Computed values

With r2SCAN, we obtain for cadmium(II) oxide (P6_3/m) a formation energy from the elements of -1.09 eV atom⁻¹. As measured, CdO (monteponite, Fm-3m) has a formation enthalpy of -1.34 eV/atom (298 K). With mBEEF, we obtain for Au3Si (Pmm2) (remark: doubtful: it includes the strain energy of another functional's geometry) a formation energy from the elements of 0.14 eV atom⁻¹.